Computed values

Crystal; Symmetry; System; Functional; Calculated electronic band gap [eV]
molybdenum aluminum gallium antimonide (Mo3AlGa2Sb3); Fmm2; (100) plane strained biaxially by -2.4%; HISS; 0.00
ordered Sc2Se2.5S0.5; Pm; -; DFT-HSE06; 1.93
TlCu2BSe4; I-4; -; evGW0@r2SCAN; 0.49
PtHf2Se3STe2; Cm; +3% biaxial (001) strain at constant perpendicular cell length; M05; 1.63